First-principles data

At the BEEF-vdW level, orthorhombic Ru3Co4Rh in No. 25 (remark: doubtful: it includes the strain energy of another functional's geometry) shows a ΔE_mix vs. Pmm2 Ru3Rh5 and Pmm2 Ru3Co5 of 6.594 meV/atom.